First-principles data

Formula	System	Theory	Remark	Vanadium character of the conduction band edge [%]	Conduction band edge spin splitting (minority minus majority) [eV]
ZnO:V (P6₃mc) with [V] = 5.9×10²⁰ cm⁻³ (1.39% of Zn sites)	without spin-orbit coupling, periodic arrangement of neutral dopant atoms, undoped bulk r2SCAN cell dimensions	TASK on r²SCAN geometries	not checked against measurements	0.4	0.019